Simulation summary

Formula  Space group  System  Theory  Remark  Result
Ir5Rh3  #65  neutral Rh vacancy (next to 8 Ir and 4 Rh), 32-atom cell, Ir-rich  PBEsol  -  defect formation enthalpy ΔHf 2.0 eV
KFeSSe  #3  neutral K vacancy (site 1 of 2), 48-atom cell  LDA  doubtful  net spin magnetization integrated over the cell 0.026 Bohr magnetons; maximum spin magnetic moment on a single atom 3.082 Bohr magnetons
AlB2-type MgB2  P6/mmm  Ti substituting for Mg, 1 in 8  HSE06  -  near-Fermi-level density of states (DOS, window half-width ≈ 0.4 eV) 0.178 states/eV per atom
W3VS4Se4  #156  -  rVV10  -  near-Fermi-level density of states (DOS, window half-width ≈ 0.4 eV) 0.163 states/eV per atom; spin polarization around the Fermi energy -29.48 %; maximum spin magnetic moment on a single atom 0.798 Bohr magnetons
Sr2FeTaO6  #14  -  r2SCAN+rVV10  not the ground state  net spin moment 0.5 μB per atom
MgCdSSe  P4/mmm  (110) surface, 8.2 Å film  r2SCAN+SOC  -  ionization potential (IP) 5.0 eV
YAg9Bi2  #2  neutral Ag vacancy (site 3 of 3), 36-atom cell  vdW-DF2  -  near-Fermi-level density of states (DOS, window half-width ≈ 0.4 eV) 0.421 states/eV per atom
Ta4Ag7PdCu4  #107  -  PBEsol  -  formation energy 0.1 eV atom⁻¹
In3S4  I41/amd  Sn substituting for In (6-fold site), 1 in 12  r²SCAN  -  near-Fermi-level density of states (DOS, window half-width ≈ 0.4 eV) 0.261 states/eV per atom
Mn2Rh3Sb  P-3m1  (10-10) surface, 11.3 Å film  PBEsol  -  net spin moment 1.5 μB per atom
Fr2KCl3  #164  -  SG4  -  C44 9.98 GPa; Poisson's ratio νH in the Hill approximation 0.289; aggregate compressional wave velocity VP 2.291 km/s; transverse wave speed cT in a polycrystalline solid 1.247 km/s; Debye temperature derived from elastic moduli 121.2 K
Ca2Ag2BiSb  Pmc21  -  HSE06  -  effective mass of electrons 0.07 mₑ
KTlI2  #166  Cd at the Tl position, 1 in 7  HSE06  -  calculated largest energy gap near the Fermi level 1.647 eV; calculated highest occupied to lowest unoccupied eigenvalue gap 0.995 eV; net spin magnetization integrated over the cell 1 Bohr magnetons
AgZn2BO4  #121  -  PBEsol  -  formation energy -1.5 eV atom⁻¹
La6RuIr2Rh  #146  neutral Ru antisite on the Ir site (next to 6 La and 1 Ru), 30-atom cell  r²SCAN  -  average outward displacement of the defect's nearest neighbors -0.028 angstrom; largest displacement of a host atom 0.036 angstrom
Rh3Co4  #166  -  r2SCAN+rVV10  -  near-Fermi-level density of states (DOS, window half-width ≈ 0.2 eV) 0.995 states/eV per atom; spin polarization around the Fermi energy -63.53 %; maximum spin magnetic moment on a single atom 2.150 Bohr magnetons
Mo2W2ReS9Te  #8  -  r2SCAN+D3(BJ)  -  near-Fermi-level density of states (DOS, window half-width ≈ 0.4 eV) 0.296 states/eV per atom; spin polarization around the Fermi energy 18.00 %; maximum spin magnetic moment on a single atom 0.533 Bohr magnetons; mixing enthalpy with respect to Cm Mo4ReS9Te and Cm W4ReS9Te 0.539 meV atom⁻¹
WGe2 (tungsten digermanide)  #139  Au at the W position, 1 in 9  HSE06  -  near-Fermi-level density of states (DOS, window half-width ≈ 0.4 eV) 0.172 states/eV per atom
InSn  #59  -  r²SCAN  -  near-Fermi-level density of states (DOS, window half-width ≈ 0.4 eV) 0.459 states/eV per atom
ordered W0.25Mo1.75N  #25  neutral Mo vacancy (site 4 of 7), 24-atom cell  OFR2  -  near-Fermi-level density of states (DOS, window half-width ≈ 0.4 eV) 0.565 states/eV per atom
SnSi3Ge4C8  #42  -  PET-OMat-S (machine-learned potential)  -  aggregate compressional wave velocity VP 8.435 km/s; transverse wave speed cT in a polycrystalline solid 5.313 km/s; Debye temperature derived from elastic moduli 760.9 K
ZrTiAg  #8  -  LDA  -  near-Fermi-level density of states (DOS, window half-width ≈ 0.4 eV) 0.923 states/eV per atom
W5Ag3(100)  #71  6.7 Å film  HSE06  -  calculated band-gap energy 0.0 eV
Mg2AgF5  #63  -  HSE06  -  cell parameter a 3.896 angstrom; cell length b 10.31 angstrom; cell length c 10.10 angstrom; density 4.114 g/cc; average nearest-neighbor distance ⟨dNN⟩ 2.040 angstrom; avg. distance from Mg to its 6 NNs 2.011 angstrom